Computed values

formula	space group	system	method	remark	result
CaB12Sn	Fm-3m, cubic	aluminum-for-boron substitution (AlB), 1 out of 48	r2SCAN meta-GGA	-	calculated energy of the lowest unoccupied state relative to the highest occupied state 0.133 eV
InGa2AlSe4 (indium gallium aluminum selenide)	P3m1, trigonal	neutral aluminum antisite on the selenium site (AlSe) (site 3 of 8), 48-atom host supercell	rVV10	doubtful: the moment doesn't fit the electron count, so bands are partly filled on this k-mesh	calculated energy of the lowest unoccupied state relative to the highest occupied state 0.000 eV
In7PAs4Sb2	R3m, rhombohedral	neutral indium vacancy (VIn) (site 1 of 7), 42-atom host supercell	HSE06 hybrid DFT	-	calculated energy of the lowest unoccupied state relative to the highest occupied state 0.000 eV
Zr2TiVS8	P-3m1	-	r2SCAN meta-GGA	-	calculated energy of the lowest unoccupied state relative to the highest occupied state 0.000 eV
CaAs2 (calcium arsenide)	Pnma, orthorhombic	silicon-for-arsenic substitution (SiAs) (7-fold site), 1 out of 16	HSE06 hybrid DFT	-	calculated energy of the lowest unoccupied state relative to the highest occupied state 0.000 eV
Li3NpO4 (lithium neptunium oxide)	Fmmm, orthorhombic	silver-for-lithium substitution (AgLi) (site 1 of 3), 1 out of 12	HISS	-	calculated energy of the lowest unoccupied state relative to the highest occupied state 4.014 eV; net magnetic moment of the simulation cell (spin only) 8 μ_B; largest atomic spin magnetic moment 1.753 μ_B
In3Al3N4P2	P1, triclinic	-	r²SCAN+D3(BJ)-ATM	-	calculated energy of the lowest unoccupied state relative to the highest occupied state 0.000 eV
Na2TiTeO6	R3, rhombohedral	neutral tellurium vacancy (VTe), 40-atom host supercell	DSH	-	calculated energy of the lowest unoccupied state relative to the highest occupied state 4.103 eV; net magnetic moment of the simulation cell (spin only) 6 μ_B; largest atomic spin magnetic moment 0.823 μ_B